First-principles data

Compound & Case & Method & Remark & Vacuum-level shift on going from the negatively to the positively polarised face [eV] \\
\hline
unsupported (001) nanosheet comprising 6 cationic layers of orthorhombic Pca21-Hf0.5Zr0.5O2 & c is the polar axis, cation planes alternate between Hf and Zr, top and bottom surfaces each gain 2 H2O per cell (26 Å²), face names follow the as-cut polarization & r2SCAN+rVV10 & not checked against measurements; the film left that phase as it relaxed, and what it became depends on the search; sensitive to the arrangement of H & -0.44 \\
unsupported (111) nanosheet comprising 5 cationic layers of orthorhombic Pca21-ZrO2 & c is the polar axis, O adatoms bound as peroxide, 4 per 46 Å² on each surface & PBEsol on r2SCAN+rVV10 geometries & not checked against measurements & -0.96 \\